Computed values

[ωB97X-D3(BJ)] gaseous [NbCl5]2, name: niobium pentachloride dimer: Nb–Nb separation = 3.930 Å, distance between the closest pair of niobium and chlorine atoms = 2.245 Å